DFT results

formula & symmetry & case & method & remark & result \\
\hline
SrHfSb$_2$ & R$\bar{3}$m & neutral Sb vacancy (VSb), 28 atoms per supercell & DFT (PBEsol) & - & DOS within ~0.4 eV of E$_F$ 0.382 states/eV per atom \\
PbSiCTe & - & neutral Pb vacancy (VPb) in a sheet, 36 atoms per supercell & HSE06 hybrid DFT & doubtful: the step to a band edge, which was taken from another method's bands, may not hold here & ionisation energy 4.59 eV \\
Ta$_2$NiSe$_5$ & Cmcm & sheet, 2L & PBE+D3(BJ) & - & DOS within ~0.2 eV of E$_F$ 0.198 states/eV per atom \\
Mg3MnO4 & C2/m & Al substituting for Mn, 1 in 6 & DFT (PBEsol) & - & unit-cell parameter a 9.993 Å; b 2.995 Å; length of lattice vector c 5.218 Å; average of the 6 shortest interatomic distances from the doping site 1.982 Å; atomic volume change ΔΩ/Ω$_0$ -0.758 % \\
ordered Ge$_{0.5}$Si$_{0.5}$O$_2$ & P2$_1$/c & - & r2SCAN meta-GGA & doubtful: it includes the strain energy of another functional's geometry & formation enthalpy -2.37 eV atom⁻¹ \\
(100) CsAg$_3$S$_2$ surface & C2/m & 7.3 Å slab & DFT (PBEsol) & - & mean distance to the closest neighbouring atom 2.583 Å; film thickness measured between the outermost atomic centers 6.725 Å; minimum interatomic distance 2.356 Å \\
VWMoSi6 & Fmm2 & neutral C interstitial, 27-atom cell & r2SCAN+SOC & doubtful: the average over energy may be far from the value at the Fermi level itself, and can even change the other way & DOS within ~0.4 eV of E$_F$ 0.266 states/eV per atom \\
MgCdZn$_2$S$_4$ & R3m & In atom occupying a Zn lattice site (InZn) (site 1 of 2), 1 in every 8 substituted & DFT (PBEsol) & doubtful & substitution energy 1.42 eV \\